First-principles data

Fe19 Ge12 (space group C2, #5) by DFT (r2SCAN) → average Fe Bader charge 0.19 e, average Ge Bader charge -0.30 e
C2 F6 O6 S2 Zn1 (space group R-3, #148) by r²SCAN+rVV10 → average Zn Bader charge 1.51 e, average C Bader charge 1.90 e, average S Bader charge 3.45 e, average O Bader charge -1.38 e, average F Bader charge -0.66 e
Fe1 Rb1 S3 Zr1 (space group Cmcm, #63) by DFT (r2SCAN) → average Rb Bader charge 0.83 e, average Fe Bader charge 0.80 e, average Zr Bader charge 2.04 e, average S Bader charge -1.22 e
As3 Ba2 Cu1 Pt4 (space group P-4m2, #115) by DFT (r2SCAN) → average Ba Bader charge 1.31 e, average Pt Bader charge -0.66 e, average Cu Bader charge 0.20 e, average As Bader charge -0.06 e